{"compound": "(110)-oriented AlCuAgTi surface", "space_group": "P4mm, no. 99", "system": "8.0 Å thick film", "method": "r2SCAN", "density of states within about 0.2 eV of the Fermi level [states/eV per atom]": 0.796}
{"compound": "AlScGe", "system": "(100)-oriented film, approximately 8 Å thick, indexed in the ordered unit cell, with Tl on the outermost Al sites", "method": "SCAN+rVV10", "density of states within about 0.2 eV of the Fermi level [states/eV per atom]": 0.487}
{"compound": "(010)-oriented Ti₃Zr₂N₅ surface", "space_group": "Immm, no. 71", "system": "8.8 Å thick film", "method": "LDA", "density of states within about 0.2 eV of the Fermi level [states/eV per atom]": 0.502}
{"compound": "(001)-oriented Co₂Fe surface", "space_group": "C2/m, no. 12", "system": "4.0 Å thick film", "method": "r2SCAN", "density of states within about 0.2 eV of the Fermi level [states/eV per atom]": 0.781, "spin polarisation near the Fermi level [%]": -61.12, "largest spin moment on one atom [μB]": 3.018}
{"compound": "Zr4Sb2AsP", "space_group": "P-3m1", "method": "HSEsol", "density of states within about 0.2 eV of the Fermi level [states/eV per atom]": 0.194}
{"compound": "(010)-oriented Ag₂AsSe₃ surface", "space_group": "Imm2, no. 44", "system": "12.0 Å thick film", "method": "PBEsol", "density of states within about 0.2 eV of the Fermi level [states/eV per atom]": 0.430}
{"compound": "CuAs₂Se", "space_group": "P3m1, no. 156", "system": "free-standing 2D crystal, 1 layer thick", "method": "rVV10", "density of states within about 0.2 eV of the Fermi level [states/eV per atom]": 0.544}
{"compound": "(001)-oriented Au₄Sc surface", "space_group": "I4/m, no. 87", "system": "8.1 Å thick film", "method": "optB86b-vdW", "density of states within about 0.2 eV of the Fermi level [states/eV per atom]": 0.534}
{"compound": "Ni₄Si", "space_group": "I4/m, no. 87", "method": "mBEEF", "density of states within about 0.2 eV of the Fermi level [states/eV per atom]": 1.144}
{"compound": "Sc₄Te₄Se", "space_group": "C2/m, no. 12", "method": "HSE06", "density of states within about 0.2 eV of the Fermi level [states/eV per atom]": 0.351}
{"compound": "(110)-oriented NiPt₂CoFe₆ surface", "space_group": "P4mm, no. 99", "system": "5.8 Å thick film", "method": "HSE06", "density of states within about 0.2 eV of the Fermi level [states/eV per atom]": 0.288, "largest spin moment on one atom [μB]": 3.568}
{"compound": "C14 Laves phase ScTc2", "space_group": "P63/mmc", "system": "(10-10) surface, 9.0 Å film", "method": "r²SCAN+SOC", "density of states within about 0.2 eV of the Fermi level [states/eV per atom]": 0.762}
{"compound": "Mn3FeNi2", "space_group": "P4/mmm", "system": "(110) surface, 4.0 Å film", "method": "PBEsol", "density of states within about 0.2 eV of the Fermi level [states/eV per atom]": 0.766, "spin polarisation near the Fermi level [%]": -20.36, "largest spin moment on one atom [μB]": 3.649}
{"compound": "(001)-oriented CuPt₂ surface", "space_group": "Pnma, no. 62", "system": "8.1 Å thick film", "method": "HSE06", "density of states within about 0.2 eV of the Fermi level [states/eV per atom]": 0.575}
{"compound": "(010)-oriented InGeTe₃ surface", "space_group": "P2₁/m, no. 11", "system": "8.5 Å thick film", "method": "HSE06", "density of states within about 0.2 eV of the Fermi level [states/eV per atom]": 0.209}
{"compound": "(110)-oriented Ag₄Zr surface", "space_group": "I4/m, no. 87", "system": "13.9 Å thick film", "method": "LDA", "density of states within about 0.2 eV of the Fermi level [states/eV per atom]": 0.439}
{"compound": "(001)-oriented Pd₄LaGe₂ surface", "space_group": "P4₂/mnm, no. 136", "system": "5.9 Å thick film", "method": "HSE06", "density of states within about 0.2 eV of the Fermi level [states/eV per atom]": 0.652}
{"compound": "AlAu₂", "system": "(110)-oriented film, ~10 Å thick", "method": "r2SCAN", "density of states within about 0.2 eV of the Fermi level [states/eV per atom]": 0.248}
{"compound": "(311)-oriented L12 SnPt₃ surface", "system": "7.2 Å thick film", "method": "LDA", "density of states within about 0.2 eV of the Fermi level [states/eV per atom]": 0.723}
{"compound": "Mo₃W₄", "space_group": "C2/m, no. 12", "method": "HSE06", "density of states within about 0.2 eV of the Fermi level [states/eV per atom]": 0.365}
{"compound": "Au₈Sb", "space_group": "I4/mmm, no. 139", "method": "r²SCAN+SOC", "density of states within about 0.2 eV of the Fermi level [states/eV per atom]": 0.308}
{"compound": "(110)-oriented PdYGe₂ surface", "space_group": "P2₁/m, no. 11", "system": "8.6 Å thick film", "method": "optPBE-vdW", "density of states within about 0.2 eV of the Fermi level [states/eV per atom]": 0.486}
{"compound": "(11-20)-oriented ZrYN₂ surface", "space_group": "R-3m, no. 166", "system": "13.2 Å thick film", "method": "r²SCAN+SOC", "density of states within about 0.2 eV of the Fermi level [states/eV per atom]": 0.340}
{"compound": "(100)-oriented Au₂K₂Cs surface", "space_group": "Cmc2₁, no. 36", "system": "7.7 Å thick film", "method": "r²SCAN+SOC", "density of states within about 0.2 eV of the Fermi level [states/eV per atom]": 0.558}